Q: What does hybrid DFT (HSE06) give for tetragonal Co8Pd (I4/mmm) (+3% biaxial strain in the (001) plane, other dimensions held) (remark: doubtful: it relaxed to a cell whose proportions differ from the given one's by over 8%)?
A: The magnetic moment is 1.86 μB per atom.

Task: estimate the DFT (PBEsol) result for monoclinic ordered MgScMo0.5W0.5O4 (C2/m) (remark: not the ground state).
Answer: magnetic moment 0.00 μB per atom